First-principles data

| crystal | space group | system | theory | remark | electron effective mass [electron masses] |
|---|---|---|---|---|---|
| monoclinic SnGeSTe | Pm | +1.5% [010] uniaxial strain | rev-vdW-DF2 | doubtful | 0.25 |
| trigonal AlGa7Te2Se6 | P3m1 | +2% [1-100] uniaxial strain, lateral dimensions fixed | GLLB-SC | doubtful | 0.15 |
| monoclinic Hf3S3Se2Te | Cm | - | r2SCAN+D3(BJ) | doubtful: the gap is so narrow that the bands may be inverted | 1.07 |
| triclinic C10H6O2 | P-1 | at a pressure of 0.5 GPa | r2SCAN+D3(BJ)-ATM | - | 2.12 |
| La2AlLuO6 | Pm | - | r2SCAN meta-GGA | - | 0.55 |
| GeBi2Sb2Se7 | P-3m1 | - | r2SCAN+rVV10 | - | 0.17 |
| monoclinic SnSc2ZnN4 | Pm | - | r2SCAN meta-GGA | - | 0.20 |
| orthorhombic beryllium silicon nitride | - | under biaxial strain of -0.5% in the (010) plane | DFT-LDA | - | 0.47 |
| cubic GaPtTiLi | F-43m | in the unit cell of LiZrPtGa | DFT (PBEsol) | - | 0.80 |
| monoclinic C18H16S2 | P21/c | at a pressure of 3 GPa | r2SCAN+D3(BJ) | doubtful: two programs disagree under rVV10 | 2.25 |
| cation-ordered orthorhombic zinc titanium nitride | - | - | SG4 | - | 0.92 |
| YbH4N2 | I41/amd | - | r2SCAN meta-GGA | - | 0.42 |
| monoclinic ZnHgCd2Te4 | Cm | +1.5% shear, axes [001] and [010] | DFT (PBEsol) | doubtful: the gap is so narrow that the bands may be inverted | 0.03 |
| rock-salt sodium fluoride | - | under biaxial strain of -0.8% in the (001) plane | TASK | doubtful: differences from other cells or methods may come from unequal k-meshes, smearings or other settings | 0.62 |
| trigonal Mg3Se2Te | P3m1 | - | HSE06 hybrid DFT | - | 0.21 |
| cubic silicon(IV) chloride (SiCl4) | I-43m | - | MN15-L | - | 0.67 |